First-principles data

crystal & case & method & remark & result \\
\hline
Si(100)-(2×1), with one Cl on each dimer atom & etch step (*O)(*Si)(*SiCl)SiCl + Cl2(g) → (*O)(*Si)SiCl2 + *SiCl2 (Cl2 breaking the Si-Si dimer bond; O inserted in one of its back bonds), 1.18 nm² cell & transition-state theory on rev-vdW-DF2//r2SCAN+rVV10 & r2SCAN+rVV10 missed its lab check on barriers; a lower path may exist & log₁₀ of the barrier-crossing rate (s⁻¹ per free site) from the gas phase at 25 °C and 1 Torr -2.5; log₁₀ of the barrier-crossing rate (s⁻¹ per free site) from the gas phase at 250 °C and 1 Torr -0.4; log₁₀ of the barrier-crossing rate (s⁻¹ per free site) from the gas phase at 600 °C and 1 Torr 0.9; decadic logarithm of the barrier-crossing rate constant in s⁻¹ from the adsorbed state at 25 °C 4.3; decadic logarithm of the barrier-crossing rate constant in s⁻¹ from the adsorbed state at 250 °C 7.6 \\
clean Si0.5Ge0.5(001)-2×1 & reaction GeH4(g) → GeH3* + H* (dissociative adsorption) at the two atoms of one dimer (bare Si and bare Si), 2.46 nm² cell & transition-state theory on r2SCAN+rVV10 & this method missed its lab check on barriers; one random arrangement of the alloy & log10 r (r in s⁻¹ per free site), from the gas phase at 1 Torr and 400 °C 2.9; log10 r (r in s⁻¹ per free site), from the gas phase at 1 Torr and 600 °C 2.9; log10 r (r in s⁻¹ per free site), from the gas phase at 1 Torr and 800 °C 3.0; log10 r (r in s⁻¹ per free site), from the gas phase at 1 Torr and 1000 °C 3.1; log k (base 10, s⁻¹) referenced to the adsorbed state, T = 400 °C 9.8; log k (base 10, s⁻¹) referenced to the adsorbed state, T = 600 °C 10.3 \\
F-covered amorphous SiO$_2$ (4.1 F atoms/nm²) & ligand transfer F* + SiCl2(CH3)2 → Cl* + SiFCl(CH3)2, which hands Cl to a top Si atom (originally bonded to 3 O and 1 F), 1.45 nm² surface cell & transition-state theory on ωB97M-V//r2SCAN+rVV10 with a CCSD(T) cluster correction & r2SCAN+rVV10 missed its lab check on barriers; one patch of a glass that a learned potential made & log10 r (r in s⁻¹ per free site) from the gas phase at 1 Torr, 150 °C -18.8; log10 r (r in s⁻¹ per free site) from the gas phase at 1 Torr, 250 °C -15.2; log10 r (r in s⁻¹ per free site) from the gas phase at 1 Torr, 350 °C -12.7; common logarithm of the elementary-step rate constant in s⁻¹ at 150 °C, referenced to the adsorbed state -13.2; common logarithm of the elementary-step rate constant in s⁻¹ at 250 °C, referenced to the adsorbed state -8.5; common logarithm of the elementary-step rate constant in s⁻¹ at 350 °C, referenced to the adsorbed state -5.3 \\
clean Si(001)-2x1 & reaction SiH4(g) → SiH3* + H* (dissociative adsorption; SiH3 goes to the As atom and H to the Si atom) at the two atoms of one dimer (bare Si and bare As), 2.36 nm² surface cell & transition-state theory on RPBE//r2SCAN+rVV10 & r2SCAN+rVV10 missed its lab check on barriers & log10 r (r in s⁻¹ per free site), from the gas phase at 1 Torr and 400 °C -2.6; log10 r (r in s⁻¹ per free site), from the gas phase at 1 Torr and 600 °C -1.2; log10 r (r in s⁻¹ per free site), from the gas phase at 1 Torr and 800 °C -0.3; log10 r (r in s⁻¹ per free site), from the gas phase at 1 Torr and 1000 °C 0.3 \\
unpassivated GaN(10$\bar{1}$0) surface & etch step *Ga + *NH2 + HF(g) → *Ga-F + NH3(g) (HF turning NH2 into NH3; once the site has reacted with 2 HF), 0.99 nm² surface cell & transition-state theory on rev-vdW-DF2//r2SCAN+rVV10 & not checked against measurements; the products lie above the transition state & log₁₀ of the barrier-crossing rate (s⁻¹ per free site) from the gas phase at 250 °C and 1 Torr -3.7; log₁₀ of the barrier-crossing rate (s⁻¹ per free site) from the gas phase at 600 °C and 1 Torr -0.9; decadic logarithm of the barrier-crossing rate constant in s⁻¹ from the adsorbed state at 25 °C -11.8; decadic logarithm of the barrier-crossing rate constant in s⁻¹ from the adsorbed state at 250 °C -0.9; decadic logarithm of the barrier-crossing rate constant in s⁻¹ from the adsorbed state at 600 °C 4.9 \\
amorphous Si$_3$N$_4$ surface terminated with 4.3 NH$_2$ and 4.3 NH per nm² & etch step (*N)3Si(NH2) + HF(g) → (*N)2SiF(NH2) + *NH (HF breaking the Si-N back bond, with a neighbouring group of the surface as the proton's relay), surface Si with pre-reaction bonds to N of 1.73, 1.73, 1.79 and 1.79 Å, of which the 1.79 Å one breaks, lateral cell area 1.16 nm² & transition-state theory on r2SCAN+rVV10 & this method missed its lab check on barriers; a higher saddle may lie on the way; its edge-sharing tetrahedra may be unusually reactive; one patch of a glass that a learned potential made; one site of one small amorphous model; the surface is metastable, as it has a lower form & log₁₀ of the barrier-crossing rate (s⁻¹ per free site) from the gas phase at 250 °C and 1 Torr -2.9; log₁₀ of the barrier-crossing rate (s⁻¹ per free site) from the gas phase at 600 °C and 1 Torr -1.2; decadic logarithm of the barrier-crossing rate constant in s⁻¹ from the adsorbed state at 25 °C -12.8; decadic logarithm of the barrier-crossing rate constant in s⁻¹ from the adsorbed state at 250 °C -2.3; decadic logarithm of the barrier-crossing rate constant in s⁻¹ from the adsorbed state at 600 °C 3.2 \\
otherwise hydrogen-covered (000$\bar{1}$) face of 4H-SiC with bilayer steps & reaction SiHCl3(g) → SiCl3* + H* (dissociative adsorption) at two neighbouring atoms of a step's edge (bare Si and bare Si), 2.62 nm² surface cell & transition-state theory on rev-vdW-DF2//r2SCAN+rVV10 & r2SCAN+rVV10 missed its lab check on barriers; a barrierless path may exist; a spin crossing wasn't calculated; a structure isn't fully relaxed; its electronic state is in doubt & log10 r (r in s⁻¹ per free site), from the gas phase at 1 Torr and 1100 °C 4.1; log10 r (r in s⁻¹ per free site), from the gas phase at 1 Torr and 1350 °C 4.0; log10 r (r in s⁻¹ per free site), from the gas phase at 1 Torr and 1600 °C 3.9 \\
fluorinated m-HfO$_2$($\bar{1}$11) with 18.3 F/nm² & ligand transfer F* + Al(CH3)3 → CH3* + AlF(CH3)2, which hands CH3 to a top Hf atom (originally bonded to 5 F and 3 O), 1.31 nm² surface cell & transition-state theory on RPBE//r2SCAN+rVV10 & r2SCAN+rVV10 missed its lab check on barriers; a higher saddle may lie on the way; the products lie above the transition state; the starting site has a lower form; the surface is metastable, as it has a lower form & log10 r (r in s⁻¹ per free site) from the gas phase at 1 Torr, 150 °C -10.2; log10 r (r in s⁻¹ per free site) from the gas phase at 1 Torr, 250 °C -8.4; log10 r (r in s⁻¹ per free site) from the gas phase at 1 Torr, 350 °C -7.2 \\
Ge(111) with one Cl on each top Ge atom & etch step H(g) → H (on its neighbour Ge), with none of the surface's bonds parted (the first reaction of H• near the Ge-Ge back bond of (*Ge)3GeCl), 1.25 nm² surface cell & transition-state theory on r2SCAN+rVV10 & this method missed its lab check on barriers; a lower path may exist; another bond may react more easily; semilocal DFT tends to lower or remove radicals' barriers; the saddle may be that of another motion & log10 r (r in s⁻¹ per free site) from the gas phase at 1 Torr, 25 °C 4.0; log10 r (r in s⁻¹ per free site) from the gas phase at 1 Torr, 250 °C 4.5; log10 r (r in s⁻¹ per free site) from the gas phase at 1 Torr, 600 °C 4.8 \\
hydroxylated anatase TiO$_2$(001) (4.7 terminal OH nm⁻²) & reaction O-H* + MoO2Cl2 → O-MoO2Cl* + HCl (first ligand exchange), 1.28 nm² surface cell & transition-state theory on rev-vdW-DF2//r2SCAN+rVV10 & r2SCAN+rVV10 missed its lab check on barriers; the products lie above the transition state & log10 r (r in s⁻¹ per free site), from the gas phase at 1 Torr and 100 °C 1.6; log10 r (r in s⁻¹ per free site), from the gas phase at 1 Torr and 200 °C 1.1; log10 r (r in s⁻¹ per free site), from the gas phase at 1 Torr and 300 °C 0.8; log10 r (r in s⁻¹ per free site), from the gas phase at 1 Torr and 400 °C 0.6 \\